According to HSE06 ΔSCF, an O atom (bonded to 3 Hf at 2.10 to 2.13 Å; 4.4 Å from the defect's centre; 4.4 Å into the amorphous HfO2 from the interface) at interstitial O (charge -2; 5.8 Å into the amorphous HfO2 from the interface) in a stack of a-HfO2-coated a-InGaZnO4 (remark: atoms' shifts narrowly missed their lab check; one small model of the interface; includes a wider rearrangement of the stack; atoms move off their sites) has a XPS binding-energy shift of O 1s from the same atom's defect-free value of 0.48 eV.